Simulation summary

1. LaCuIn (P-62m, No. 189): r²SCAN bare plasma frequency ωpl 2.51 eV, root mean square (RMS) electron velocity on the Fermi surface 3.23 ×10⁵ m/s, interconnect figure of merit ρλ 26.5 ×10⁻¹⁶ Ω m², smallest principal plasma frequency 2.11 eV, largest intraband plasma frequency 3.17 eV, ρλ product along the best axis 16.4 ×10⁻¹⁶ Ω m²
2. Sc2FeRuRh4B2 (P4/mbm, No. 127): r²SCAN bare plasma frequency ωpl 2.86 eV, root mean square (RMS) electron velocity on the Fermi surface 4.29 ×10⁵ m/s, interconnect figure of merit ρλ 27.3 ×10⁻¹⁶ Ω m², smallest principal plasma frequency 2.49 eV, largest intraband plasma frequency 3.49 eV, ρλ product along the best axis 17.9 ×10⁻¹⁶ Ω m²
3. La2PdAgAs2O2 (P-4m2): r²SCAN bare plasma frequency ωpl 3.22 eV, root mean square (RMS) electron velocity on the Fermi surface 3.95 ×10⁵ m/s, interconnect figure of merit ρλ 19.9 ×10⁻¹⁶ Ω m², smallest principal plasma frequency 0.86 eV, largest intraband plasma frequency 3.89 eV, ρλ product along the best axis 13.8 ×10⁻¹⁶ Ω m²
4. LaY4Te5 (Immm, No. 71): r²SCAN+rVV10 bare plasma frequency ωpl 5.06 eV, root mean square (RMS) electron velocity on the Fermi surface 6.99 ×10⁵ m/s, interconnect figure of merit ρλ 14.2 ×10⁻¹⁶ Ω m², smallest principal plasma frequency 4.59 eV, largest intraband plasma frequency 5.39 eV, ρλ product along the best axis 12.6 ×10⁻¹⁶ Ω m²